## TiN (100), bare, H2O adsorbed on a full inhibitor layer of butanethiol (bound by BuSH → C4H9S* + ½ H2; 5.6 per nm²), 1.78 nm² cell
transition-state theory on optB88-vdW//r²SCAN+rVV10 results
remark: r2SCAN+rVV10 missed its lab check on layers' densities and losses; includes a rearrangement of the surface
kB T² d ln k_des/dT for molecular desorption at 250 °C: 0.57 eV
log10 k_des (k_des in s⁻¹) for desorption of the intact molecule at 150 °C: 10.3
log10 k_des (k_des in s⁻¹) for desorption of the intact molecule at 250 °C: 11.6
log10 k_des (k_des in s⁻¹) for desorption of the intact molecule at 350 °C: 12.5
log10 k_des (k_des in s⁻¹) for desorption of the intact molecule at 450 °C: 13.1

## α-cristobalite SiO2(101) with 4.9 single silanols per nm², Y atom (bonded to 15 C, and to O of the surface) of intact adsorbed Y(MeCp)3, coverage 0.61 per nm²
HSE06 ΔSCF on r²SCAN+rVV10 geometries results
remark: its lab check passed, but had no case like this; its calibration, in a metal, may not carry over; less sure for a transition metal in a compound
BE(Y 3d5/2) relative to E_vac of the surface prior to adsorption (single-line experimental calibration): 162.06 eV